Task: estimate the r²SCAN+rVV10 with HSE06 band edges result for Co on Mo's site in 2H-MoS2 (space group P63/mmc) (remark: a charge may not be stable; this method missed its lab check).
Answer: maximum stable charge state 1 e

Q: What does harmonic transition-state theory on RPBE//rev-vdW-DF2 give for the surface reaction cyclo[CH(SiH$_2$)CHCHCHCH](ads) → cyclo[CH(SiH)CHCHCHCH](ads) + H(ads) on tetragonal MoSi$_2$(112) (Si termination) (remark: the surface itself rearranges; the saddle has no imaginary mode on a rigid slab)?
A: The log10 of the forward rate coefficient in s⁻¹ at 200 °C is 9.5, the log10 of the forward rate coefficient in s⁻¹ at 300 °C is 10.2, the log10 of the forward rate coefficient in s⁻¹ at 400 °C is 10.7 and the log10 of the reverse reaction rate per site in s⁻¹ at unit coverages and 300 °C is 8.4.

Task: estimate the DD-RSH-CAM result for an interstitial nickel atom in rutile SnO$_2$ (remark: a lower state may be missing; less sure for a partly filled d or f shell; the host's gap may be too wide; this method missed its lab check).
Answer: ε(3+/2+) − E$_v$ 0.46 eV and E$_c$ − ε(3+/2+) 3.68 eV

Task: estimate the r²SCAN+rVV10 result for tetragonal (P42/nmc) Hf0.5Zr0.5O2 with Mn on 3.12% of the cation sites and compensating vacancies on 1.56% of the O sites (stress-free, one quasi-random Zr16Hf15MnO63 cell) (remark: this method missed its lab check).
Answer: energy relative to the polar orthorhombic Pca2_1 phase 39.6 meV per formula unit

Q: What does r2SCAN give for nitrogen-site antimony in beta-Si$_3$N$_4$ (charge -2, on the N site with 3 Si at 1.73 to 1.74 Å) (remark: such values missed their lab check)?
A: The N 1s E$_B$(defective) − E$_B$(pristine) in the initial-state picture for an atom 2.8 Å from the defect centre is -1.17 eV, the initial-state N 1s core-level shift (CLS, binding-energy scale) from the perfect lattice for one atom in the shell 2.9 Å from the defect center, ranked 3rd of the shell's 3 site classes by decreasing value is -2.79 eV, the N 1s BE shift vs. defect-free bulk in the initial-state approximation (single atom 2.9 Å from the defect centre, 2nd highest in value of 3 environments at this distance) is -1.40 eV, the initial-state N 1s core-level binding-energy shift relative to the perfect crystal (single atom 2.9 Å from the defect center, highest value among 3 inequivalent sites at that distance) is -1.08 eV, the N 1s E$_B$(defective) − E$_B$(pristine) in the initial-state picture for an atom 3.3 Å from the defect centre is -0.95 eV and the initial-state N 1s core-level shift (CLS, binding-energy scale) from the perfect lattice for one atom in the shell 3.4 Å from the defect center, ranked 3rd of the shell's 3 site classes by decreasing value is -1.42 eV.

Q: What does HSE06 on r²SCAN geometries give for an In atom (neighbours O at 2.03, 2.16, 2.28 and 2.40 Å; nearest metal Ga at 3.04 Å; 1.73 Å from the defect) with the most spin in its sphere at an O vacancy holding one H (charge 0; as H on metal; the missing O was bonded to 2 In and 1 Ga; nearest metals In at 1.7 Å, In at 2.0 Å, Ga at 2.2 Å, Zn at 3.4 Å and Zn at 3.5 Å) in amorphous oxide with a metal composition of In:Ga:Zn = 1:3:2 (remark: a learned potential made the glass; this form is never the stable one in HSE06)?
A: The s-projected atomic spin population (PAW sphere) is 0.167 electrons, the spin-up minus spin-down p occupancy of the atom's PAW sphere is 0.087 electrons and the d contribution to the atomic spin moment inside the PAW sphere is 0.005 electrons.

Q: What does B3LYP-D4/C-PCM give for the transition state in the aqueous cleavage of the Si-N bond of Si(OH)3-NHSiH3 (a cluster model of silicon nitride) by water (helped by F⁻) (3 further explicit waters, etchant at 1 mol/L, direct path with no adduct; at this point: Si-O forms, Si-N breaks and H transfer)?
A: The internuclear distance of the scissile Si–N bond to the leaving group is 2.383 angstrom, the imaginary frequency (absolute value) is 196 cm^-1, the d(Si–O) of the forming bond is 1.772 angstrom and the angle between the forming bond and the leaving-group bond is 172 degrees.

Q: What does HSE06 on r²SCAN+rVV10 geometries give for antipolar orthorhombic (Pbca) Hf$_{0.5}$Zr$_{0.5}$O$_2$ doped with 6.25 cat.% Mn, charge-compensated by oxygen vacancies on 3.12% of the O sites (stress-free, one quasi-random Hf15Zr15Mn2O62 cell) (remark: not checked against measurements)?
A: The computed band gap (counting any defect levels) is 3.76 eV.